Calculated properties

| Formula | Case | Theory | Remark | Molecular adsorption energy (negative if bound) [eV] |
|---|---|---|---|---|
| a-SiO$_{2}$ with an OH site density of 4.1 sites/nm² | diethylzinc adsorbed on a full inhibitor layer of (dimethylamino)trimethylsilane (bound by SiMe3(NMe2) + H* → SiC3H9* + C2H7N; 2.8 per nm²), 1.45 nm² periodic slab model | ωB97M-V//r2SCAN+rVV10 | not checked against measurements; one patch of a glass that a learned potential made; the slab has a lower form | -0.63 |